First-principles data

Sc$_{2}$SbP (P6$_{3}$/mmc, hexagonal) by r2SCAN → worst-axis resistivity scaling figure of merit ρ$_{0}$ × λ 53.5 ×10⁻¹⁶ Ω m²
Hf$_{2}$CrPt$_{9}$ (P4/mmm, tetragonal) by r2SCAN → worst-axis resistivity scaling figure of merit ρ$_{0}$ × λ 23.2 ×10⁻¹⁶ Ω m², spin polarization of the current -2 %
Ni$_{13}$Rh$_{2}$ (P-1, triclinic) by r2SCAN → worst-axis resistivity scaling figure of merit ρ$_{0}$ × λ 8.77 ×10⁻¹⁶ Ω m², spin polarization of the current 43 %
V$_{3}$Ni$_{7}$ (C2/m, monoclinic) by r2SCAN → worst-axis resistivity scaling figure of merit ρ$_{0}$ × λ 40.4 ×10⁻¹⁶ Ω m², spin polarization of the current 8 %